Calculated properties

Task: estimate the transition-state theory on r2SCAN+rVV10 result for the reaction Mo(NMe2)4 → Mo(NMe2)3* + NMe2* (Mo(NMe2)4 = tetrakis(dimethylamido)molybdenum) at a full inhibitor layer of acetylacetone (enol) (bound by Hacac → C5H7O2* + ½ H2; 3.3 per nm²) on clean molybdenum (110) surface (1.54 nm² slab cell, gas phase at 10 Pa) (remark: not checked against measurements; from a constrained structure, not a true saddle; the inhibitors move aside, over an unknown barrier; with estimated vibrations).
Answer: log10 of the prefactor of the reaction from the adsorbed state in s⁻¹ (250 °C) 9.4 and log10 of the rate constant of the reaction from the adsorbed state in s⁻¹ (250 °C) -38.2

Q: What does CCSD(T)//ωB97X-D3(BJ) give for the gas-phase dissociative electron attachment e⁻ + isoprene → CH3CCH2⁻ + C2H3 (parent molecule: 2-methyl-1,3-butadiene) (remark: not checked against measurements)?
A: The thermochemical threshold energy at 0 K is 4.15 eV.